First-principles data

one-shot HSE06 on r²SCAN+rVV10 orbitals and geometries predicts that a substrate-free cubic CeO₂ film (Fm-3m fluorite phase, (111) orientation, 6 cation layers) (1 Zr_Ce in a bare 1×2 cell of 102 Å², dopants in the first subsurface cation layer) (remark: the same calculation in r2SCAN+rVV10 missed its lab check) has a segregation energy from the film's middle (negative if favorable) of -0.039 eV per Zr.